Calculated properties

We ran r²SCAN+rVV10 on the (100) surface plane of monoclinic lanthanum yttrium selenide LaY₃Se₆ in P2₁/m (outermost layer Se, subsurface Y and, on the other side, outermost layer Se, subsurface Y, Se and Se) and found that its mean E_surf is 0.83 J m⁻² and its azimuthally averaged mean surface stress (tensile > 0) is 0.2 N/m.
We ran r2SCAN on the (011̄1) surface plane of trigonal cadmium zinc sulfide CdZn₄S₅ in P3m1 (outermost layer Cd, subsurface S, Cd (out of CdZn) and S and, on the other side, outermost layer Zn (out of CdZn), subsurface S, Zn and S) and found that its mean E_surf is 0.54 J m⁻² and its azimuthally averaged mean surface stress (tensile > 0) is 0.3 N/m.
When the (101) surface plane of tetragonal Ti-Cu compound Ti₂Cu₃ in I4/mmm (outermost layer Cu, subsurface Cu and Cu and, on the other side, outermost layer Ti, subsurface Ti) is calculated with r2SCAN, the mean E_surf is 2.19 J m⁻² and the azimuthally averaged mean surface stress (tensile > 0) is 2.5 N/m.
When the (101) surface plane of tetragonal iron tin silicide Fe₆SnSi in P4/mmm (outermost layer a half layer of Fe, subsurface 2 Fe and, on the other side, outermost layer a half layer of Fe, subsurface Fe and SnSi) is calculated with r2SCAN, the mean E_surf is 1.85 J m⁻² and the azimuthally averaged mean surface stress (tensile > 0) is 0.8 N/m.
When the (101̄1) surface plane of hexagonal Au-Ga-Sn compound Au₂Ga₂Sn in P6₃/mmc (outermost layer GaSn, subsurface Au and, on the other side, outermost layer Au, subsurface Ga) is calculated with r2SCAN, the mean E_surf is 0.78 J m⁻² and the azimuthally averaged mean surface stress (tensile > 0) is 0.2 N/m.
When the (101̄0) surface plane of hexagonal magnesium rhodium iridium germanide Mg₄RhIrGe₂ in P6̄m2 (outermost layer Mg₂Rh, subsurface Mg₂Ir and, on the other side, outermost layer 2 Ge, subsurface Mg₂Ir) is calculated with r2SCAN, the mean E_surf is 1.43 J m⁻² and the azimuthally averaged mean surface stress (tensile > 0) is 1.4 N/m.
We ran r2SCAN on the (100) surface plane of monoclinic iridium platinum silicide IrPt₃Si₄ in Pm (outermost layer Si, subsurface IrPt, Si and Si and, on the other side, outermost layer Si, subsurface 2 Pt) and found that its mean E_surf is 2.03 J m⁻² and its azimuthally averaged mean surface stress (tensile > 0) is 2.3 N/m.
We ran r2SCAN on the (100) surface of Ni3Si in Pm-3m (ending in NiSi over 2 Ni and, on the other side, ending in 2 Ni over NiSi) and found that its mean E_surf is 2.70 J m⁻² and its azimuthally averaged mean surface stress (tensile > 0) is 1.7 N/m.
When the (111) surface plane of AuBe5-type LuCu₅ (outermost layer 3 Cu, subsurface Cu and, on the other side, outermost layer Lu, subsurface Cu) is calculated with r2SCAN, the mean E_surf is 1.64 J m⁻² and the azimuthally averaged mean surface stress (tensile > 0) is 1.8 N/m.
We ran r2SCAN on the (101) surface plane of tetragonal calcium palladium silicide CaPd₂Si₂ in I4/mmm (outermost layer Ca, subsurface Pd and, on the other side, outermost layer Pd, subsurface Si) and found that its mean E_surf is 1.28 J m⁻² and its azimuthally averaged mean surface stress (tensile > 0) is 0.7 N/m.
We ran r²SCAN+rVV10 on the (01-18) surface of InAlSb2 in R3m (ending in InAlSb2 over InAlSb2) and found that its mean E_surf is 0.63 J m⁻², its unoccupied surface-state position below the conduction band edge is 0.16 eV and its azimuthally averaged mean surface stress (tensile > 0) is 0.5 N/m.
When the (110) surface plane of tetragonal lanthanum nickel carbide La₂Ni₅C₃ in P4/mbm (outermost layer C, subsurface La₂C₂ and, on the other side, outermost layer 2 Ni, subsurface La) is calculated with r2SCAN, the mean E_surf is 1.95 J m⁻² and the azimuthally averaged mean surface stress (tensile > 0) is 1.9 N/m.
We ran r²SCAN+rVV10 on the (10-11) surface of K6HgSe4 in P63mc (ending in half a plane of K over KSe2 and, on the other side, ending in half a plane of K over Se) and found that its mean E_surf is 0.43 J m⁻² and its azimuthally averaged mean surface stress (tensile > 0) is 0.1 N/m.
When the (100) surface plane of tetragonal strontium platinum gold silicide Sr₂Pt₃AuSi₄ in P4̄m2 (outermost layer SrPt₂Si₂, subsurface SrPtAuSi₂ and, on the other side, outermost layer SrPtAuSi₂, subsurface SrPt₂Si₂) is calculated with r2SCAN, the mean E_surf is 1.06 J m⁻² and the azimuthally averaged mean surface stress (tensile > 0) is 1.9 N/m.
When the (010) surface plane of orthorhombic yttrium palladium germanide YPd₂Ge in Pnma (outermost layer a half layer of Pd, subsurface Pd and, on the other side, outermost layer a half layer of Pd, subsurface YGe) is calculated with r2SCAN, the mean E_surf is 1.54 J m⁻² and the azimuthally averaged mean surface stress (tensile > 0) is 0.8 N/m.
When the (100) surface plane of orthorhombic Cu₂ZnSnSe₂S₂ in Fmm2 (outermost layer ZnSnSe₂, subsurface Cu₂S₂ and, on the other side, outermost layer Cu₂S₂, subsurface ZnSnSe₂) is calculated with r2SCAN, the mean E_surf is 0.48 J m⁻² and the azimuthally averaged mean surface stress (tensile > 0) is 0.4 N/m.
We ran r²SCAN+rVV10 on the (0001) surface plane of trigonal bismuth indium telluride Bi₄InTe₇ in P3̄m1 (outermost layer Te, subsurface Bi, Te and In and, on the other side, outermost layer Te, subsurface Bi, Te and Bi) and found that its mean E_surf is 0.16 J m⁻², its cleavage energy Ecl is 20.0 meV/Å^2 and its azimuthally averaged mean surface stress (tensile > 0) is 0.2 N/m.
We ran r²SCAN+rVV10 on the (100) surface plane of orthorhombic barium gallium antimonide Ba₇Ga₄Sb₉ in Pmmn (outermost layer 2 Sb, subsurface 2 Ba and, on the other side, outermost layer Ga, subsurface Ba₃Ga₂Sb₅) and found that its mean E_surf is 0.77 J m⁻² and its azimuthally averaged mean surface stress (tensile > 0) is 1.0 N/m.
When the (001) surface plane of orthorhombic strontium silver antimonide Sr₃Ag₄Sb₄ in Immm (outermost layer a half layer of Sr, subsurface 2 Ag and, on the other side, outermost layer a half layer of Sr, subsurface SrSb₂) is calculated with r²SCAN+rVV10, the mean E_surf is 0.86 J m⁻² and the azimuthally averaged mean surface stress (tensile > 0) is 0.1 N/m.
When the (011) surface plane of orthorhombic BaAu₂GeTe₄ in I222 (outermost layer a half layer of Ba, subsurface Te) is calculated with r²SCAN+rVV10, the mean E_surf is 0.43 J m⁻² and the azimuthally averaged mean surface stress (tensile > 0) is 0.1 N/m.
When the (110) surface plane of triclinic zinc nickel oxide ZnNi₉O₁₀ in P1̄ (outermost layer Ni₅O₅, subsurface ZnNi₄O₅ and, on the other side, outermost layer ZnNi₄O₅, subsurface Ni₅O₅) is calculated with r²SCAN+U, the mean E_surf is 1.10 J m⁻², the unoccupied surface-state position below the conduction band edge is 0.40 eV and the azimuthally averaged mean surface stress (tensile > 0) is 3.6 N/m.
When the (101̄1) surface plane of rhombohedral nickel gallium vanadium selenide NiGaV₃Se₈ in R3m (outermost layer V, subsurface 3 Se and, on the other side, outermost layer Ga, subsurface 4 Se) is calculated with r2SCAN, the mean E_surf is 0.60 J m⁻² and the azimuthally averaged mean surface stress (tensile > 0) is -0.2 N/m.
When the (101) surface plane of monoclinic cadmium zinc selenide CdZn₂Se₃ in Cc (outermost layer Se, subsurface CdZn₂Se) is calculated with r²SCAN+rVV10, the mean E_surf is 0.52 J m⁻² and the azimuthally averaged mean surface stress (tensile > 0) is 0.3 N/m.
When the (111) surface plane of orthorhombic iron germanide Fe₁₅Ge in Cmmm (outermost layer Fe₇Ge, subsurface 8 Fe and, on the other side, outermost layer 8 Fe, subsurface Fe₇Ge) is calculated with r2SCAN, the mean E_surf is 2.40 J m⁻² and the azimuthally averaged mean surface stress (tensile > 0) is 1.8 N/m.